DFT results

Crystal	Symmetry	Case	Method	Remark	Result
Ge₂SiC	R3m	phosphorus dopant on a silicon site, 1 in 7	DFT-LDA	-	lattice parameter along the a axis 3.536 Å; cell parameter along the c axis 17.80 Å; average distance from the impurity site to the 4 nearest atoms 2.302 Å; volumetric strain based on volume per atom -0.144 %
Sn₃S₂Se₄	C2/m	-	PBE+D3(BJ)	doubtful	m_e* 0.30 m₀
tetragonal YOCl	-	(100) facet, 7.8 Å film	DFT-LDA	-	ionization energy 6.30 eV
beta-Y2Si2O7	C2/m	(110) surface, 10.8 Å film	MACE-MPA-0+D3(BJ) (machine-learned potential)	-	specific surface energy 1.24 J m⁻²
ordered Mg₀.₅Zn₀.₅O	R3̄m	gold dopant on a zinc site, 1 in 7	AM05	-	net magnetic moment of the simulation cell (spin only) 1 Bohr magnetons; largest local magnetic moment (spin contribution) 0.465 Bohr magnetons
MgCd₂C₃N₆	C2/m	(010) facet, 5.2 Å film	DFT-LDA	-	ionization energy 5.32 eV
Mo3SeS5	-	sheet	DFT (PBEsol)	doubtful	EA 4.42 eV
Co₂B	I4/mcm	-	MACE-MPA-0 (machine-learned potential)	-	formation energy -0.26 eV/atom
BiSbS2I2	Pmc21	-	HSE06@PBE	-	computed band gap 2.25 eV
BiSbI₆	R3	two-dimensional structure, 2 layers	PET-OMat-S+D3(BJ) (machine-learned potential)	-	cleavage energy 0.21 J m⁻²
RuNiAgAl₂	I4mm	neutral aluminum-on-ruthenium antisite, 25-atom cell, from the pure elements	r2SCAN meta-GGA	doubtful: it includes the strain energy of another functional's geometry	energy of formation -0.32 eV
NiSi	Pmmn	(100) facet, 10.4 Å film	DFT (PBEsol)	-	average nearest-neighbour interatomic distance 2.309 Å; height difference between the highest and lowest nuclei in the film 8.827 Å; minimum nearest-neighbour distance 2.241 Å